Computed values

Crystal & Space group & System & Theory & Remark & Result \\
\hline
tetragonal CuInS$_2$(103) covered by monoclinic Y$_2$MoO$_6$(110) & - & - & r2SCAN+rVV10 with HSE06 band edges & - & barrier height for holes going from Y$_2$MoO$_6$ to CuInS$_2$ -2.25 eV; barrier height for electrons going from CuInS$_2$ to Y$_2$MoO$_6$ -0.105 eV \\
tetragonal MoO$_2$(100)/γ-AgI(110) & - & - & r2SCAN+rVV10 & this method failed a lab check: work of separation & ideal work of separation 0.142 J m⁻² \\
cubic MgAl$_2$O$_4$(110) covered by tetragonal InGaAs$_2$(112) [zincblende (110)] & - & - & r2SCAN+rVV10 with HSE06 band edges & - & barrier height for holes going from InGaAs$_2$ to MgAl$_2$O$_4$ 4.02 eV; barrier height for electrons going from MgAl$_2$O$_4$ to InGaAs$_2$ -2.69 eV \\
Ti2Si & I4/mcm & - & r2SCAN & - & average volume per atom 15.4 Å3/atom \\
P63/mmc TiSe(10-10) on R3m InSe(0001) & - & - & r2SCAN+rVV10 & this method failed a lab check: work of separation & ideal work of separation 0.269 J m⁻² \\
I4/mcm Ta2B(001) on F-43m BeS(110) & - & - & r2SCAN+rVV10 & this method failed a lab check: work of separation & ideal work of separation 1.94 J m⁻² \\
1L-ZrS$_2$/1L-Mo$_x$W$_{1-x}$Se$_2$ (x = 0.75) & - & - & HSE06 with r2SCAN's spin-orbit shift & - & computed band gap of Mo$_{0.75}$W$_{0.25}$Se$_2$ 1.78 eV; computed band gap of ZrS$_2$ 1.98 eV \\
Hg$_x$Cd$_{1-x}$S (x = 0.4375)–GaAs$_{0.125}$P$_{0.3125}$Sb$_{0.5625}$ heterointerface, coherently strained to (110)-oriented Hg$_{0.4375}$Cd$_{0.5625}$S & - & - & HSE06 with spin–orbit coupling & - & barrier height for holes going from Hg$_{0.4375}$Cd$_{0.5625}$S to GaAs$_{0.125}$P$_{0.3125}$Sb$_{0.5625}$ -1.28 eV; computed band gap of Hg$_{0.4375}$Cd$_{0.5625}$S 1.27 eV; computed band gap of GaAs$_{0.125}$P$_{0.3125}$Sb$_{0.5625}$ 0.883 eV \\
tetragonal TiAl$_3$(112)/monoclinic TaON(100) & - & - & r2SCAN+rVV10 & - & shortest nearest-neighbor distance across the interface 1.95 Å; interfacial dipole shift -0.762 eV \\
Si$_{1-x}$Ge$_x$ (x = 0.8125)–Ge heterointerface, coherently strained to (001)-oriented Si$_{0.0625}$Ge$_{0.9375}$ & - & - & HSE06 with spin–orbit coupling & - & barrier height for electrons going from Si$_{0.1875}$Ge$_{0.8125}$ to Ge -0.00291 eV; barrier height for holes going from Si$_{0.1875}$Ge$_{0.8125}$ to Ge -0.144 eV; computed band gap of Si$_{0.1875}$Ge$_{0.8125}$ 0.859 eV; computed band gap of Ge 0.712 eV \\
tetragonal CuAlS$_2$(101) covered by zircon-type TbAsO$_4$(100) & - & - & r2SCAN+rVV10 with HSE06 band edges & 4f levels left out & barrier height for holes going from TbAsO$_4$ to CuAlS$_2$ -3.77 eV; barrier height for electrons going from CuAlS$_2$ to TbAsO$_4$ -0.905 eV \\
α-Al(111)/trigonal BaMg$_2$Bi$_2$(0001) & - & - & r2SCAN+rVV10 & this method failed a lab check: work of separation & ideal work of separation 0.851 J m⁻² \\
hexagonal Ru(0001)/cubic AlAs(111)A & - & - & r2SCAN+rVV10 & - & shortest nearest-neighbor distance across the interface 2.52 Å; interfacial dipole shift 1.53 eV \\
hexagonal TaSi$_2$(10$\bar{1}$0)/fcc Cu(111), coincidence cell 3 & - & - & r2SCAN+rVV10 & - & ideal work of separation 3.06 J m⁻²; shortest nearest-neighbor distance across the interface 2.33 Å; contact potential difference Φ(TaSi$_2$) − Φ(Cu) -1.17 eV \\
P4/nmm LaOBr(001) on Fd-3m Ge(100) & - & - & r2SCAN+rVV10 with HSE06 band edges & - & barrier height for holes going from LaOBr to Ge -2.39 eV; barrier height for electrons going from Ge to LaOBr 1.97 eV \\
Y4GaN3 & P63/mmc & (21-30) surface & r2SCAN & - & work function φ 2.40 eV \\
Al0.3125Ga0.6875As0.9375Sb0.0625/AlAs on In0.375Ga0.625As(001) & - & - & HSE06 with spin–orbit coupling & - & barrier height for electrons going from Al$_{0.3125}$Ga$_{0.6875}$As$_{0.9375}$Sb$_{0.0625}$ to AlAs 0.0363 eV; barrier height for holes going from Al$_{0.3125}$Ga$_{0.6875}$As$_{0.9375}$Sb$_{0.0625}$ to AlAs 0.482 eV; computed band gap of Al$_{0.3125}$Ga$_{0.6875}$As$_{0.9375}$Sb$_{0.0625}$ 1.23 eV; computed band gap of AlAs 1.75 eV \\
trigonal HfS$_2$(0001)/monoclinic AlNbO$_4$(110), coincidence cell 2 & - & - & r2SCAN+rVV10 & - & ideal work of separation 0.360 J m⁻²; shortest nearest-neighbor distance across the interface 2.73 Å; interfacial dipole shift -0.317 eV \\
In$_{0.1875}$Al$_{0.125}$Ga$_{0.6875}$As–Al$_{0.625}$Ga$_{0.375}$As$_{0.8125}$Sb$_{0.1875}$ heterointerface, coherently strained to (001)-oriented GaAs & - & - & HSE06 with spin–orbit coupling & - & barrier height for electrons going from In$_{0.1875}$Al$_{0.125}$Ga$_{0.6875}$As to Al$_{0.625}$Ga$_{0.375}$As$_{0.8125}$Sb$_{0.1875}$ 0.275 eV; barrier height for holes going from In$_{0.1875}$Al$_{0.125}$Ga$_{0.6875}$As to Al$_{0.625}$Ga$_{0.375}$As$_{0.8125}$Sb$_{0.1875}$ 0.0374 eV; computed band gap of In$_{0.1875}$Al$_{0.125}$Ga$_{0.6875}$As 1.23 eV; computed band gap of Al$_{0.625}$Ga$_{0.375}$As$_{0.8125}$Sb$_{0.1875}$ 1.54 eV \\
Fd-3m Ge(100) on Fmmm Rb2P3(011) & - & - & r2SCAN+rVV10 & - & ideal work of separation 1.15 J m⁻²; shortest nearest-neighbor distance across the interface 2.40 Å; interfacial dipole shift 2.55 eV \\
orthorhombic Nb$_2$C(100)/bcc Mo(100) & - & - & r2SCAN+rVV10 & - & ideal work of separation 5.24 J m⁻²; shortest nearest-neighbor distance across the interface 2.28 Å; contact potential difference Φ(Nb$_2$C) − Φ(Mo) -0.547 eV \\
Ge3 Nd1 Ni1 & Cmmm & - & r2SCAN & - & ρ$_{ph}$(300 K) along the best-conducting direction (r2SCAN) 21.93 μΩ-cm; ρ$_{max}$/ρ$_{min}$ over crystal directions in r2SCAN 4.04; phonon-limited resistivity at 77 K from the Ziman formula (r2SCAN) 5.68 μΩ-cm; phonon-limited (1/ρ)(dρ/dT) at room temperature from r2SCAN 0.352 % per K; Drude relaxation time at room temperature (r2SCAN) 10.1 fs; r2SCAN plasma frequency 3.96 eV \\
monolayer α-In2Se3 (tetrahedral In down) on Co(0001) & - & - & r2SCAN+rVV10 with HSE06 band edges & the sheet didn't stay whole; this method failed a lab check: a barrier's change between two contacts, against spectra & Φ$_{Bn}$ -0.0421 eV; Φ$_{Bp}$ 1.58 eV \\
Fm-3m Cu(111) on P-3m1 CaCd2Sb2(01-11), fit 4 & - & - & r2SCAN+rVV10 & - & shortest nearest-neighbor distance across the interface 2.48 Å; interfacial dipole shift 0.287 eV \\